Simulation summary

Formula  Space group  Theory  Net magnetic moment [μB per atom]
AlZr<sub>2</sub>N  No. 194  r2SCAN+rVV10  0.0
In<sub>2</sub>CdGeP<sub>4</sub>  No. 31  HSE  0.0
Co<sub>5</sub>CuLi<sub>8</sub>KSi<sub>5</sub>O<sub>20</sub>  No. 7  r2SCAN+U  0.0
WSiO<sub>5</sub>  No. 33  r²SCAN  0.0